Task: estimate the r²SCAN result for SrRh6SiBi3 (P-6m2).
Answer: bulk modulus 140 GPa

Q: What does r²SCAN give for Zr4TiCu (P4/mmm)?
A: The bulk modulus is 98 GPa.

Task: estimate the r²SCAN result for trigonal K2PdF6 (No. 164).
Answer: bulk modulus 33 GPa

Q: What does r²SCAN give for orthorhombic Nb14S5 (No. 62)?
A: The bulk modulus is 196 GPa.

Task: estimate the r²SCAN+rVV10 result for trigonal CrSeS (No. 164).
Answer: bulk modulus 40 GPa

Q: What does r²SCAN give for monoclinic ScRhO3 (No. 14)?
A: The bulk modulus is 215 GPa.

Q: What does r²SCAN give for orthorhombic Gd2B3C2 (No. 65)?
A: The bulk modulus is 149 GPa.

Task: estimate the r²SCAN result for CdP2 (P21/c).
Answer: bulk modulus 60 GPa

Task: estimate the r²SCAN result for tetragonal GdPd2Si2 (No. 139).
Answer: bulk modulus 139 GPa

Q: What does r²SCAN give for orthorhombic LiH2AsO4 (No. 33)?
A: The bulk modulus is 36 GPa.

Q: What does r²SCAN give for orthorhombic V5MoRh2 (No. 38)?
A: The bulk modulus is 208 GPa.

Task: estimate the r²SCAN+rVV10 result for C18H16N14O2Zn (P-1).
Answer: bulk modulus 30 GPa

Q: What does r²SCAN give for tetragonal Y2Pd3AgSi4 (No. 115)?
A: The bulk modulus is 134 GPa.

Task: estimate the r²SCAN result for tetragonal CeCoSb2 (No. 129).
Answer: bulk modulus 50 GPa

Q: What does r²SCAN give for triclinic SrBi2B4O10 (No. 2)?
A: The bulk modulus is 59 GPa.

Task: estimate the r²SCAN result for orthorhombic SrPdCuZn2 (No. 44).
Answer: bulk modulus 70 GPa

Task: estimate the r²SCAN result for cubic ScNi (No. 221).
Answer: bulk modulus 117 GPa

Q: What does r²SCAN give for orthorhombic Ca3CuAu6Ge4 (No. 44)?
A: The bulk modulus is 86 GPa.

Q: What does r²SCAN+U give for tetragonal Sr2LaFe2O7 (No. 139)?
A: The bulk modulus is 151 GPa.

Task: estimate the r²SCAN result for tetragonal Sr2Pt3AlSi4 (No. 115).
Answer: bulk modulus 118 GPa

Task: estimate the r²SCAN result for VNi4Pd (F-43m).
Answer: bulk modulus 213 GPa

Task: estimate the r²SCAN result for monoclinic Ti2V3Si4 (No. 14).
Answer: bulk modulus 180 GPa

Q: What does r²SCAN give for cubic CrZn7 (No. 225)?
A: The bulk modulus is 91 GPa.

Task: estimate the r²SCAN result for orthorhombic Ti3AuO (No. 63).
Answer: bulk modulus 176 GPa

Q: What does r²SCAN give for hexagonal La4NS3Cl3 (No. 186)?
A: The bulk modulus is 60 GPa.

Q: What does r²SCAN give for monoclinic Sc6SiTe3Se2 (No. 12)?
A: The bulk modulus is 73 GPa.

Task: estimate the r²SCAN result for monoclinic Zr4Co2Zn5 (No. 10).
Answer: bulk modulus 105 GPa

Q: What does r²SCAN give for tetragonal Ho3Al2 (No. 136)?
A: The bulk modulus is 64 GPa.

Task: estimate the r²SCAN+U result for kieserite-type NiSeO4·H2O.
Answer: bulk modulus 60 GPa

Task: estimate the r²SCAN result for monoclinic BaCrN3 (No. 11).
Answer: bulk modulus 88 GPa

Q: What does r²SCAN give for tetragonal LaPt2B2C (No. 139)?
A: The bulk modulus is 201 GPa.

Q: What does r²SCAN give for orthorhombic NdCoGe2 (No. 63)?
A: The bulk modulus is 99 GPa.